First-principles data

At the revPBE level, AlScN₂(112̄0) surface (P3m1) (10.0 Å film) shows a calculated band gap of 2.2 eV.

At the DFT-PBE level, AgLaO₂ (P6₃/mmc) shows a lattice constant a of 3.841 Å and a lattice constant c of 12.36 Å.

According to r²SCAN+rVV10, Ta at the Nb position (Ta_Nb) in WNbS₄ (P6̄m2) (1 in 4) has a density of states within about 0.4 eV of the Fermi level of 0.337 states/eV per atom.

According to DFT (r2SCAN), CdZn₃Te₃Se (R3m) has a density of 5.590 g/cm³, a mean distance to the nearest neighbour of 2.581 Å, a lattice constant a of 8.638 Å, a lattice constant c of 10.62 Å, a mean distance from Te to its 4 nearest neighbours of 2.685 Å and a mean distance from Se to its 4 nearest neighbours of 2.552 Å.

According to DFT (LDA), Re at the Ta position (Re_Ta) in MoTaS₄ (P3̄m1) (1 in 6) has a density of states within about 0.4 eV of the Fermi level of 0.254 states/eV per atom.

At the DFT-PBE level, a (110) film of V (vanadium) (about 11 Å thick, with W for the outermost V) shows a density of states within about 0.2 eV of the Fermi level of 1.093 states/eV per atom.

According to GFN1-xTB (tight binding), AgCuI₂ (P4̄m2) has a bulk modulus of 47 GPa.

At the PET-OMat-S (machine-learned potential) level, Zn₂Mg₂CdTe₅ (Pm) shows an energy of formation of -0.6 eV/atom.